1. non-crystalline Al2O3 with 7.2 surface OH groups per square nanometer, MoOCl4 adsorbed, supercell area 1.11 nm², p_gas = 10 Pa: transition-state theory on rev-vdW-DF2//r2SCAN+rVV10 (remark: not checked against measurements; includes a surface proton's move; one patch of a glass that a learned potential made; the slab has a lower form) log10 of the equilibrium fractional coverage by the intact molecule, ignoring reactions (250 °C) -2.3
2. non-crystalline SiO2 with 4.1 surface OH groups per square nanometer, (cyclopentadienyl)indium adsorbed on a full inhibitor layer of (dimethylamino)trimethylsilane (bound by SiMe3(NMe2) + H* → SiC3H9* + C2H7N; 2.8 per nm²), less one molecule per cell,, supercell area 1.45 nm², p_gas = 10 Pa: transition-state theory on HSE06-D3(BJ)//r2SCAN+rVV10 (remark: not checked against measurements; one patch of a glass that a learned potential made; the slab has a lower form; with estimated vibrations) log10 of the equilibrium fractional coverage by the intact molecule, ignoring reactions (250 °C) -6.6
3. amorphous Si3N4 with 4.3 NH2 and 4.3 NH per nm², RuO4 adsorbed on a full inhibitor layer of acetic acid (bound by AcOH + NH2* → C2H3O2* + NH3; 4.3 per nm²), less one molecule per cell,, 1.16 nm² cell, gas at 10 Pa: transition-state theory on HSE06-D3(BJ)//r2SCAN+rVV10 (remark: not checked against measurements; one patch of a glass that a learned potential made; the slab has a lower form; with estimated vibrations) log10 of the equilibrium fractional coverage by the intact molecule, ignoring reactions (250 °C) -6.2
4. bare W(110) surface, C6H6 adsorbed, supercell area 1.13 nm², p_gas = 10 Pa: transition-state theory on rev-vdW-DF2//r2SCAN+rVV10 (remark: this method missed its lab check on desorption) log10 of the equilibrium fractional coverage by the intact molecule, ignoring reactions (250 °C) 0.0